First-principles data

- the aqueous cleavage of the Si-N bond of Si(NH2)3-N(CH3)2 (a cluster model of SiCN) by OH⁻, 3 further explicit waters, etchant at 1 mol/L, associative path: r2SCAN-D4/SMD//B3LYP-D4 (remark: this method missed its lab check) reactant-complex free energy at 25 °C, referenced to the free reactants 28.1 kJ/mol, Gibbs energy of activation for TS1 measured from the separated reactants (Si-O formation and H transfer, 25 °C) 58.9 kJ/mol, G_rel of the 1st intermediate (adduct, T = 25 °C, referenced to separated reactants) 40.7 kJ/mol, ΔG of the second intermediate vs. separated reactants (adduct, 25 °C) 10.8 kJ/mol, ΔG(separated reactants → Si-N cleavage TS3) at 25 °C 15.3 kJ/mol, ΔG of the product complex vs. separated reactants (25 °C) -50.6 kJ/mol
- gas-phase dissociative electron attachment e⁻ + ZnMe(tBu) → Zn(tBu)⁻ + CH3: ωB97M-V//ωB97X-D3(BJ) (remark: not checked against measurements) thermochemical threshold E_th(0 K) 2.11 eV
- amorphous In-Ga-Zn-O (In:Ga:Zn = 2:2:1), O atom (bonded to 1 In, 1 Ga and 1 Zn; 1.67 Å from the defect) at interstitial H (charge +1; as a hydroxyl; nearest metals Ga at 2.3 Å, Ga at 2.4 Å, Ga at 2.6 Å, Zn at 2.7 Å and In at 2.7 Å): LAK on r2SCAN geometries (remark: such values missed their lab check; a learned potential made the glass) NQCC C_Q for ¹⁷O 3.99 MHz
- W (110), bare, reaction HfCp(OMe)3 → C8H13HfO3* + H* (by C-H scission; HfCp(OMe)3 = (cyclopentadienyl)trimethoxohafnium) at a full inhibitor layer of acetic acid (bound by AcOH → C2H3O2* + ½ H2; 7.4 per nm²), 1.48 nm² supercell: r2SCAN+rVV10 (remark: the inhibitors move aside, over an unknown barrier) reacting C-H distance at the transition state 1.88 angstrom, reacting H-W distance at the transition state 1.84 angstrom, reacting C-W distance at the transition state 3.21 angstrom
- Mo_i in amorphous GeO2, electron chemical potential at midgap: DFT (r2SCAN) (remark: not checked against measurements; a learned potential made the glass; a higher charge may be more stable) thermodynamically stable charge state 1 e
- RP-type layered perovskite Sr4Ti3O10, stress-free, space group Cmce: r2SCAN+rVV10 (remark: not checked against measurements; its symmetry isn't settled) effective coordination number of Ti 6, maximum titanium offset with respect to its site in the ideal structure 0.05 angstrom, maximum oxygen offset with respect to its site in the ideal structure 0.05 angstrom
- amorphous InGaZnO4 with a low mass density of 4.75 g cm⁻³, O atom (bonded to 1 In, 1 Ga and 1 Zn; 2.54 Å from the defect) at interstitial H (charge -1; as a hydroxyl; nearest metals Zn at 2.3 Å, Ga at 2.3 Å, In at 2.6 Å, In at 2.8 Å and In at 2.8 Å): DFT (r2SCAN) (remark: not checked against measurements; a learned potential made the glass; it may ionize in a larger cell; metals trap two of the electrons, and in HSE06 such forms are almost never as stable as charge +1; includes a lasting rearrangement of the glass; without the cell's charged background, about 0.2 eV higher per unit of positive charge; with the core hole its sign may differ) initial-state chemical shift of the O 1s binding energy from its mean in the defect-free film -0.37 eV, initial-state O 1s core-level binding energy shift relative to the same atom in the defect-free structure -0.35 eV
- aluminium (space group Fm-3m), Cu_Al + H_i defect complex, 108-site cell, d_pair = 3.27 Å, 2 host neighbors in common, CN(H–Al) = 4: DFT (r2SCAN) relaxation volume change ΔV_rel on pairing 0.0 Å^3, greatest distance moved by a host atom 0.13 angstrom, net Bader charge of copper -0.84 e, minimum Cu-Al distance 2.75 angstrom, distance of the copper atom from its nominal lattice position 0.03 angstrom, net Bader charge of hydrogen -1.17 e
- gas-phase dissociative ionization e⁻ + Si(nPr) → Si⁺ + nPr + 2 e⁻: B2GP-PLYP-D3(BJ)//ωB97X-D3(BJ) (remark: not checked against measurements) thermochemical threshold E_th(0 K) 10.77 eV
- a-Si3N4 with 4.3 NH2/nm² and 4.3 NH/nm², reaction N-H* + Ru(EtCp)2 → N-Ru(EtCp)* + EtCpH (Ru(EtCp)2 = bis(ethylcyclopentadienyl)ruthenium) at a full inhibitor layer of dichlorodimethylsilane (bound by SiMe2Cl2 + H* → SiC2H6Cl* + HCl; 2.6 per nm²), 1.16 nm² supercell: r2SCAN+rVV10 (remark: an unconfirmed saddle; one patch of a glass that a learned potential made; the slab has a lower form) reacting H-C distance at the transition state 1.28 angstrom, reacting Ru-N distance at the transition state 2.32 angstrom, reacting N-H distance at the transition state 1.55 angstrom, TS Ru–C distance (reacting, shortest of 5) 2.27 angstrom, d(Ru–C)_TS, longest of 5 reacting pairs 3.62 angstrom
- a-SiO2 (4.1 OH/nm²), band of the O-H stretch of OH bonded to Si (2 modes per cell) at the reacting site before the step O-H* + Hf(NEtMe)4 → O-Hf(NEtMe)3* + HNEtMe, cell area 1.5 nm²: DFT-PBEsol (remark: such values missed their lab check in r2SCAN+rVV10; one small patch, and a learned potential made the glass) intensity-weighted average harmonic wavenumber 3743 cm⁻¹
- bilayer of α-In2Se3-type Ga2S3 (fourfold side down) on α-In2Se3-type Ga2S3 (fourfold side up) in AcBbA CbBaC stacking, stacking sequence read from the bottom up, capital letters denote anions: optB86b-vdW (remark: not checked against measurements; sensitive to the choice of valence shells) energy relative to AcBbA BaAcB stacking -2.50 meV per unit cell, interlayer distance between facing atomic planes 3.101 angstrom
- wurtzite GaN with Si on 12.5% of the cation sites and compensating vacancies on 4.17% of the cation sites, stress-free, one quasi-random Ga40Si6N48 cell, single domain: hybrid DFT (HSE06) (remark: not checked against measurements) piezoelectric stress constant e33 0.79 C/m², piezoelectric stress constant e31 -0.37 C/m², piezoelectric stress constant e15 -0.29 C/m², substrate-clamped piezoelectric coefficient (e31,f) -0.56 C/m²
- SiH4 adsorbed on Co/Si-terminated CoSi(100) precovered with 20.5 Co per nm², 1.17 nm² cell: rev-vdW-DF2 (remark: it may split as it lands) net QTAIM charge on the adsorbate -0.06 e, adsorption-induced work function shift Δφ -0.01 eV, largest harmonic frequency of the adsorbed species 2128 cm⁻¹
- reaction Mo(C2H5)Cp2Cl* → MoCp2Cl* + C2H5* on Mo(110): r2SCAN+rVV10//rev-vdW-DF2 (remark: this method puts whole depositions too far uphill) reaction energy relative to isolated adsorbed species, without coadsorbate interactions -0.67 eV
- amorphous HfO2 surface with an OH density of 6.7 nm⁻², C6H6 adsorbed, 1.19 nm² supercell: r2SCAN+rVV10 (remark: one patch of a glass that a learned potential made) shortest adsorbate–surface C–H distance (C of the adsorbate, H of the surface) 2.27 angstrom, sum of the Bader net atomic charges over the adsorbed molecule 0.02 e